Calculated properties

Y4ZnPdAu2Al8 (Cm) by r²SCAN → mean distance from Pd to its 9 nearest neighbours 2.765 Å, mean distance from Zn to its 9 nearest neighbours 2.822 Å